Simulation summary

Calculations on the tetragonal Ni2B(101) surface (I4/mcm) (6.5 Å slab) with LDA yield a work function Φ of 5.1 eV. Calculations on a substitutional Cu impurity at the Pb site (Cu_Pb) in orthorhombic ScPb2TaO6 (Amm2) (1 of 8 replaced) with r2SCANh (remark: doubtful) yield a calculated largest energy gap near the Fermi level of 2.363 eV. With PBEsol, we obtain for a (001) film of Ag (about 8 Å thick) an average DOS within approximately ±0.2 eV of the Fermi level of 0.291 states/eV per atom. With WC, we obtain for the trigonal HgZnSSe(11-20) surface (P3m1) (8.1 Å slab) a calculated minimum direct energy gap of 1.396 eV. With PBE, we obtain for Hf2TaGe4Si2 (C222) (remark: doubtful: it includes the strain energy of another functional's geometry) an enthalpy of formation of -0.4 eV/atom. Calculations on rhombohedral YGaO3 (R-3c) with SevenNet-0 (machine-learned potential) yield a largest normal-mode wavenumber at the simulation cell's Brillouin-zone center of 660.9 cm^-1. With PBEsol, we obtain for the trigonal ScGaN2(11-20) surface (P3m1) (8.4 Å slab) an electron affinity χ of 2.5 eV. Calculations on monoclinic HfZrTi2O8 (Pm) with PBEsol (remark: doubtful: the cell and its end members may not have kept one structure) yield an enthalpy of mixing ΔH_mix from the P21/m end members HfTiO4 and ZrTiO4 of 0.386 meV/atom. Calculations on a neutral Ta vacancy in monoclinic LaTaO4 (P21/c) (24-atom cell, from the pure elements) with SevenNet-l3i5+D3(BJ) (machine-learned potential) yield a defect formation energy of 13.8 eV. With HSE06@PBE, we obtain for the c-BN(110) surface (5.1 Å slab) an electron affinity χ of 3.3 eV. As measured, BN (cubic, F-43m) has an electron affinity of -0.3 eV. With PBE, we obtain for orthorhombic In2Ga3As5 (Imm2) an enthalpy of formation of -0.3 eV/atom. Calculations on the (0001) surface of Ni3Sn (P63/mmc) (4.2 Å film) with LDA yield an average DOS within approximately ±0.2 eV of the Fermi level of 1.387 states/eV per atom.